1. clean monoclinic ZrO$_{2}$($\bar{1}$11) surface, surface Zr atom (bonded to 6 O, and to O of the adsorbate; 1.3 Å below the adsorbate-free surface's top heavy atom; one of 2 alike) beside reacted acetylacetone (enol) (split into C5H7O2 (on Zr) and H (on O)), at a coverage of 0.75/nm²: r2SCAN ΔSCF on r2SCAN+rVV10 geometries (remark: its lab check passed, but had no case like this; its calibration, in a metal, may not carry over; other products may be lower; less sure for a transition metal in a compound) E$_{B}$(Zr 3d5/2) (adsorbate-free surface E$_{vac}$ = 0, calibrated to one experimental line) 186.82 eV
2. hydroxylated α-cristobalite SiO$_{2}$(101) (single silanols, 4.9 OH/nm²), Zr atom (in C9H17N2Zr; bonded to 2 N and 5 C, and to O of the surface) of the adsorbed product of the step O-H* + ZrCp(NMe2)3 → O-Zr(C5H5)(NMe2)2* + HNMe2, at a coverage of 0.61/nm²: PBEsol ΔSCF on r2SCAN+rVV10 geometries (remark: its lab check passed, but had no case like this; its calibration, in a metal, may not carry over; the product may have lower forms; less sure for a transition metal in a compound) E$_{B}$(Zr 3d5/2) (adsorbate-free surface E$_{vac}$ = 0, calibrated to one experimental line) 186.12 eV
3. clean NiSi(010) (Pnma setting, b the shortest axis), Zr atom (bonded to 4 Cl, and to 2 Si and 3 Ni of the surface) of intact adsorbed ZrCl4, at a coverage of 0.89/nm²: r2SCAN ΔSCF on r2SCAN+rVV10 geometries (remark: its lab check passed, but had no case like this; the thin slab distorts; the surface is metastable, as it has a lower form; its calibration, in a metal, may not carry over; a bond of the surface opens; less sure for a transition metal in a compound) Zr 3d5/2 XPS peak position on a Fermi-referenced binding-energy scale calibrated with one measured line 180.76 eV
4. H-terminated Si(100)-(2×1) (one H per dimer atom), Zr atom (bonded to 4 Cl and H) of intact adsorbed ZrCl4, at a coverage of 0.85/nm²: r2SCAN ΔSCF on r2SCAN+rVV10 geometries (remark: its lab check passed, but had no case like this; its calibration, in a metal, may not carry over; less sure, as electrons probably drifted into a level that the hole pulls down; less sure for a transition metal in a compound) E$_{B}$(Zr 3d5/2) (adsorbate-free surface E$_{vac}$ = 0, calibrated to one experimental line) 187.50 eV